PBEsol gives a substitutional sulfur impurity at the chlorine site (S_Cl) (next to 6 K) in K2NaCl3 in P-3m1, No. 164 (sublattice concentration 1/12) a lattice constant a of 4.229 Å, a c of 10.70 Å, a ⟨d⟩ from the doped site to its 6 NNs of 3.138 Å and a relative change in mean atomic volume of 0.580 %.